First-principles data

InAl4BAs6 in P3m1, Sn substituting for In, 1 in 4 by PBEsol+D3(BJ) (remark: doubtful: it includes the strain energy of another functional's geometry) → substitution energy E_sub 0.59 eV
neptunium tetrachloride in #141 by DFT (PBEsol) (remark: doubtful) → electronic density of states near the Fermi level (within about 0.2 eV) 1.439 states/eV per atom, spin polarisation near the Fermi level 100 %
CaCo2B2N(100) in #139, t_film = 6.9 Å by rMS-RPBEl → electron work function 3.53 eV
Y2PdGa7 in #115, point defect V_{Y}^{0}, 30-atom supercell by HSE06 hybrid DFT → electronic density of states near the Fermi level (within about 0.4 eV) 0.249 states/eV per atom